[r²SCAN] ordered CaSnAs0.5P0.5, thin (110)-oriented layer, roughly 12 Å in thickness, outermost Ca sites occupied by Ba: work function = 2.9 eV